rutile SnO2 in P42/mnm, Os on Sn's site, charge +3, spin 1/2, about D2h symmetry, nucleus: O with 3 Sn at 2.05 to 2.08 Å, 3.61 Å from the atom with the most spin, mean of 4 alike; r²SCAN on HSE06 geometries; electric quadrupole interaction constant eQV_zz/h of O-17: 6.40 MHz; net unpaired spin inside the atomic Voronoi polyhedron: 0.004 electrons
ferroelectric orthorhombic HfO2, Sr–H defect pair (Sr_Hf–H_i), charge 0, spin 1/2, about C1 symmetry, nucleus: O with 1 O at 2.06 Å and 4 Hf at 2.18 to 2.32 Å, 2.06 Å from the atom with the most spin; r²SCAN on HSE06 geometries (remark: this charge is never the stable one; the electron may be partly the host's own); electric quadrupole interaction constant eQV_zz/h of O-17: -5.40 MHz; net unpaired spin inside the atomic Voronoi polyhedron: 0.357 electrons
HfSiO4 in I41/amd, Cu at the Hf position, charge -2, spin 1/2, about C2v symmetry, nucleus: O with 1 Si at 1.62 Å, 1 Cu at 2.06 Å and 1 Hf at 2.19 Å, 2.06 Å from the atom with the most spin, mean of 2 alike; r²SCAN on HSE06 geometries; electric quadrupole interaction constant eQV_zz/h of O-17: 3.45 MHz; net unpaired spin inside the atomic Voronoi polyhedron: 0.053 electrons
monoclinic ZrO2 in P21/c, Mg–Y defect pair (Mg_Zr–Y_Zr), charge 0, spin 1/2, about C1 symmetry, nucleus: O with 1 O at 1.32 Å, 1 Zr at 2.28 Å and 1 Y at 2.40 Å, 1.32 Å from the atom with the most spin; PBEsol on HSE06 geometries (remark: the sign means little, as η is near 1); electric quadrupole interaction constant eQV_zz/h of O-17: -14.1 MHz